First-principles data

HSE06@PBE gives a (100) slab of WMgSr2O6 (I4/m) (8.2 Å film) a calculated band gap of 3.71 eV. As measured, bulk WMgSr2O6 (I4/m) has an optical gap of 3.6 eV (onset of absorption, approximate).
r2SCAN meta-GGA gives a (010) slab of ZrHf3CN (Amm2) (3.8 Å film) a work function of 3.68 eV.